According to MACE-MPA-0 (machine-learned potential), HgSb₃ (No. 221) has an energy of formation of 0.25 eV per atom. At the DFT (PBE) level, enargite Cu₃AsS₄ (+0.5% (001) biaxial strain) shows a longest distance from Cu to its first shell of neighbours of 2.337 Å and a strain normal to the (001) plane of -0.272 %. According to DFT (PBE), ZnSe (P4/nmm) (-3% biaxial strain in the (001) plane) has a calculated smallest direct gap of 1.641 eV. Experiment gives unstrained ZnSe (F-43m) a band gap of 2.82 eV. At the r2SCAN+rVV10 level, ordered Si₀.₅Ge₀.₅ (No. 8) (remark: doubtful: it includes the strain energy of another functional's geometry) shows an energy of formation of 0.01 eV per atom. At the DFT (PBEsol) level, NaLiTa₂O₆ (No. 155) shows a calculated smallest direct gap of 3.087 eV. At the DFT (r2SCAN) level, Zr2TaNb2N5 (Imm2) (+3% uniaxial strain along [100]) shows a density of states within about 0.2 eV of the Fermi level of 0.366 states/eV per atom and a uniaxial stress, positive in tension of 9.302 GPa. According to DFT (r2SCAN), ZrHf3Si4 (Pm) has a density of states within about 0.2 eV of the Fermi level of 0.219 states/eV per atom. According to PBEsol+D3(BJ), Ga7AlN8 (P3m1) (+1% biaxial strain in the (0001) plane) has a calculated smallest direct gap of 2.106 eV. At the DFT (r2SCAN) level, ordered CdS₀.₁Se₀.₉ (No. 8) shows a mean electron mass of 0.10 electron masses. According to DFT (PBEsol), a sheet of PtSe2 has a lowest optical phonon at the zone centre (negative if imaginary) of 178.6 cm⁻¹. At the LAK level, Ta₃CN₂ (No. 187) (remark: doubtful: it includes the strain energy of another functional's geometry) shows an energy of formation of -0.69 eV per atom. At the MACE-MPA-0 (machine-learned potential) level, a sheet of CdO shows an energy of formation of -0.85 eV per atom. At the PBE+D3(BJ) level, TaMoS₄ (No. 164) shows an energy of formation of -1.07 eV per atom. At the hybrid DFT (HSE06) level, SrAg₄PbO₄ (No. 5) (-3% (010) biaxial strain) shows a calculated band gap of 2.77 eV. According to DFT (PBE), HfNi₂Si₂ (No. 139) (pressure: 3 GPa) has a lattice constant a of 3.729 Å, a lattice constant c of 9.652 Å, a density of 8.713 g/cm³, a mean distance to the nearest neighbour of 2.379 Å, a shortest distance from Ni to its first shell of neighbours of 2.255 Å and a longest distance from Ni to its first shell of neighbours of 2.255 Å. At the PET-OMAD-S (machine-learned potential) level, Mg₄ZnSb (No. 166) shows an energy of formation of -0.16 eV per atom.